Computed values

ordered GaTe0.125Se0.875 (space group No. 156), under uniaxial strain of +0.75% in the [11-20] direction by rVV10 → energy relative to the unstrained cell 0.339 meV/atom, uniaxial stress, positive in tension 0.543 GPa